Calculated properties

compound; functional; distance to the nearest W atom (at the easiest hop's saddle) [Å]; height above the clean surface's outermost atom (at the easiest hop's saddle) [Å]; Bader charge (at the easiest hop's saddle) [e]; magnitude of its Hirshfeld spin moment (at the easiest hop's saddle) [μB]
lone Au ad-atom on W(211); PBEsol; 2.70; 1.46; -0.58; 0.00